Calculated properties

When Mo_N in free-standing monolayer h-BN is calculated with HSE06 (remark: such sites, shapes and spins missed their lab check), the distance from the Mo atom to its nearest neighbour, B (charge -1) is 2.09 Å and the Bader charge of the Mo atom (charge -1) is 0.04 e.